Calculated properties

r2SCAN run on cubic FeLaSc₃ in Pm3̄m, no. 221 finished: interband contribution to ε_2 at 3 eV = 12, interband contribution to ε_2 at 5 eV = 6.0
r2SCAN run on CaPaNi2P2 in P-3m1 finished: partial DOS of Ca 3d states at E_F per eV and Ca atom = 0.27, partial DOS of Pa 6d states at E_F per eV and Pa atom = 0.88, partial DOS of Pa 5f states at E_F per eV and Pa atom = 0.96, partial DOS of Ni 3d states at E_F per eV and Ni atom = 0.37, partial DOS of P 3p states at E_F per eV and P atom = 0.14
HSE06 run on tetragonal CuGdOS in P4/nmm, no. 129 finished: computed band gap = 2.76 eV
HSE06 run on tetragonal GeHfS in P4/nmm, no. 129 finished: computed band gap = 0.00 eV